First-principles data

compound	symmetry	theory	density of states within about 0.2 eV of the Fermi energy [states/eV per atom]	spin polarization near the Fermi level [%]	largest single-site spin moment (m_max) [Bohr magnetons]
PrCoGe	P4/nmm, No. 129	r²SCAN	1.240	66.93	1.905